Computed values

Formula; Symmetry; Functional; Magnetic moment [μB/atom]
InMnCdBr₅; No. 15; r2SCAN+U+rVV10; 0.00
Ir₂Ni₁₅Y₂; No. 166; r2SCAN; 0.50
Ni₂CoFe; No. 65; r2SCAN; 1.56
Cs2FeTe3; Cmcm; r2SCAN+rVV10; 0.00
Co₅Mg₂Ge₄; No. 69; r2SCAN; 0.09
C₁₃H₁₅CuN₃O₅; No. 7; r2SCAN+rVV10; 0.00
TiULiS₄; No. 74; r2SCAN; 0.43
TaNiTe2; P3m1; r2SCAN+rVV10; 0.16